DFT results

(111) cleavage with Li replacing Cu atoms at the fracture plane in cubic Cu [Fm-3m, cubic] (lithium sheet concentration 4.52/nm², equivalent to 1 in every 4 primitive planar cells, neutral supercell, split at an interlayer distance of 2.06 Å) was studied in DFT-r2SCAN (remark: not checked against measurements), where its change in the rigid work of separation per Li atom (from the pure crystal's) equals -0.19 eV, its peak traction (in rigid separation) equals 20.6 GPa and its relative change in the peak traction (from the pure crystal's) equals -7.5 %.
Within RPBE on rescaled r2SCAN geometries, cleavage through a sheet of Li on Rh sites in the (111) plane of Rh [Fm-3m] (4.0 Li per nm² or 1 per 4 primitive cells of the plane, neutral cell, cut between atomic planes 2.19 Å apart) (remark: not checked against measurements; may be of another magnetic state) is found to have a change in the rigid work of separation per Li atom (from the pure crystal's) of -0.26 eV, a peak traction (in rigid separation, estimated at r2SCAN's peak opening) of 27.1 GPa and a relative change in the peak traction (from the pure crystal's, estimated at r2SCAN's peak opening) of -9.0 %.